Task: estimate the r²SCAN+rVV10 result for the (100) surface of Y3SnC [Pm-3m].
Answer: E$_{surf}$ 1.22 J m⁻²

Task: estimate the r²SCAN result for Sr3GdRhO6 [R-3c].
Answer: ΔH$_f$ -2.78 eV/atom

Task: estimate the r²SCAN result for HfTaN$_2$ [R$\bar{3}$m].
Answer: average volume per atom 11.1 Å^3/atom

Q: What does r²SCAN+rVV10 give for BaSr$_2$Pt$_3$ [P$\bar{6}$2m]?
A: The ΔH$_f$ is -0.84 eV/atom.

Q: What does r²SCAN+rVV10 give for SrLaSe$_3$ [P2$_1$/c]?
A: The density ρ is 5.56 g/cm3, the energy relative to competing phases is 51 meV per atom and the cohesive energy per atom is 4.99 eV/atom.

Task: estimate the r²SCAN result for K$_2$Li$_4$O$_3$ [I4/mmm].
Answer: density ρ 2.48 g/cm3 and cohesive energy per atom 3.51 eV/atom

Q: What does r²SCAN give for Zr$_4$Pd$_{12}$H [P3m1] (no spin)?
A: The ΔH$_f$ is -0.77 eV/atom.

Q: What does r²SCAN give for LiMgHfPd [P4/nmm]?
A: The average volume per atom is 17.8 Å^3/atom.

Q: What does r²SCAN+rVV10 give for KBaBiO4 [I4mm]?
A: The average volume per atom is 16.9 Å^3/atom.

Task: estimate the r²SCAN+D4 result for CuKrI [P4/nmm].
Answer: density ρ 4.52 g/cm3 and energy relative to competing phases 32 meV per atom

Q: What does VASP (PBE, half hole) give for the silicon dimer terminated by H$_2$P– (left) and –F (right) at a strain of +0.5%?
A: The Si(2p) core-electron binding energy shift at the right atom is 1.11 eV.

Q: What does r²SCAN give for LiCaAu [F$\bar{4}$3m]?
A: The magnetization M is 0.00 μB/atom.

Task: estimate the HSE06, with the vacuum from r²SCAN+rVV10 result for the (100) surface of TaOBr2 [C2/m].
Answer: HSE06 ionization potential 5.96 eV and hybrid-functional (HSE06) electron affinity at the most stable facet 4.15 eV

Q: What does HSE give for Cs$_2$NaTlF$_6$ [Fm$\bar{3}$m]?
A: The computed direct band gap is 5.52 eV.

Q: What does the study of adsorption in HSE06+D4 (starting from r²SCAN's structures) give for the (10-1) surface of Sr2TmTaO6 [P21/c]?
A: The E$_{ads}$ of OH (HSE06+D4) is 0.69 eV.

Task: estimate the r²SCAN+rVV10 result for Li$_2$PbZnO$_4$(101) [I$\bar{4}$] (remark: may be polar).
Answer: E$_{surf}$ 1.28 J m⁻²

Task: estimate the DFT code (PBEsol) result for Si: silicon with 1 B, 1 P and 1 H added, and 1 Si removed, in charge state +1, structure 6d7da7.
Answer: E − E$_{start}$ -1.07 eV

Q: What does r²SCAN give for AcGaGe [P$\bar{6}$m2]?
A: The density ρ is 8.03 g/cm3, the cohesive energy per atom is 4.17 eV/atom and the density of states at the Fermi level is 0.331 per eV per atom.

Q: What does HSE06+D3 give for tetragonal phosphorus(V) chloride?
A: The ΔH$_f$ is -0.75 eV/atom.
As measured, it has a formation enthalpy of -109.2 kcal/mol.

Task: estimate the HSE result for caustic soda (NaOH) [P2$_1$].
Answer: computed E$_g$ 5.71 eV

Q: What does HSE give for cubic perovskite potassium trifluoromagnesate?
A: The computed direct band gap is 9.96 eV.

Task: estimate the r²SCAN+rVV10 result for TlBi$_4$O$_4$Cl$_7$(010) [C222$_1$].
Answer: ionization potential (semilocal DFT) 7.62 eV and electron affinity (semilocal DFT) 5.49 eV

Task: estimate the DD-r²SCANH with spin-orbit coupling result for Si$_4$BAsO$_{12}$ [P1].
Answer: computed E$_g$ 8.40 eV

Task: estimate the HSE result for rhombohedral perovskite barium cerium oxide.
Answer: computed E$_g$ 4.13 eV
Experiment gives BaCeO3 (perovskite, Pnma) a band gap of 3.2 eV.